Calculated properties

r²SCAN run on Ho3CuSiS7 (space group P6_3) finished: root-mean-square displacement of sulfur along the c axis at 298 K = 0.088 Å, rms displacement of S perpendicular to c at 298 K = 0.083 Å
r²SCAN+U run on alpha-SrCr2O4 finished: root-mean-square displacement of oxygen atoms along a at 298 K = 0.070 Å, rms displacement of O along the b axis at 298 K = 0.072 Å, root-mean-square displacement of oxygen along the c axis at 298 K = 0.067 Å
r²SCAN run on CdHPO3 (space group R-3) finished: root-mean-square displacement of cadmium along the c axis at 298 K = 0.094 Å, rms displacement of Cd perpendicular to c at 298 K = 0.100 Å, root-mean-square displacement of hydrogen along the c axis at 298 K = 0.166 Å, rms displacement of H perpendicular to c at 298 K = 0.169 Å, root-mean-square displacement of phosphorus along the c axis at 298 K = 0.090 Å, rms displacement of P perpendicular to c at 298 K = 0.088 Å
r²SCAN run on Ba3GdRe2O9 (space group P6_3/mmc) finished: root-mean-square displacement of barium along the c axis at 298 K = 0.096 Å, rms displacement of Ba perpendicular to c at 298 K = 0.093 Å, root-mean-square displacement of gadolinium along the c axis at 298 K = 0.058 Å, rms displacement of Gd perpendicular to c at 298 K = 0.063 Å, root-mean-square displacement of rhenium along the c axis at 298 K = 0.055 Å, rms displacement of Re perpendicular to c at 298 K = 0.059 Å
r²SCAN run on Sr2PdF6 (space group Cmce) finished: root-mean-square displacement of fluorine atoms along a at 298 K = 0.117 Å, rms displacement of F along the b axis at 298 K = 0.118 Å, root-mean-square displacement of fluorine along the c axis at 298 K = 0.118 Å
r²SCAN+U run on SrFe2(P2O7)2 (space group P-1) finished: root-mean-square displacement of phosphorus atoms along a at 298 K = 0.071 Å, rms displacement of P along the b axis at 298 K = 0.070 Å, root-mean-square displacement of phosphorus along the c axis at 298 K = 0.075 Å, root-mean-square displacement of oxygen atoms along a at 298 K = 0.096 Å, rms displacement of O along the b axis at 298 K = 0.098 Å, root-mean-square displacement of oxygen along the c axis at 298 K = 0.097 Å
r²SCAN+U run on 6H-A Ba3NiSb2O9 finished: root-mean-square displacement of barium along the c axis at 298 K = 0.091 Å, rms displacement of Ba perpendicular to c at 298 K = 0.081 Å, root-mean-square displacement of nickel along the c axis at 298 K = 0.068 Å, rms displacement of Ni perpendicular to c at 298 K = 0.070 Å, root-mean-square displacement of antimony along the c axis at 298 K = 0.057 Å, rms displacement of Sb perpendicular to c at 298 K = 0.061 Å
r²SCAN run on barium orthogermanate (Ba2GeO4) (space group P2_1/m) finished: root-mean-square displacement of barium atoms along a at 298 K = 0.107 Å, rms displacement of Ba along the b axis at 298 K = 0.151 Å, root-mean-square displacement of barium along the c axis at 298 K = 0.094 Å, root-mean-square displacement of germanium atoms along a at 298 K = 0.091 Å, rms displacement of Ge along the b axis at 298 K = 0.104 Å, root-mean-square displacement of germanium along the c axis at 298 K = 0.092 Å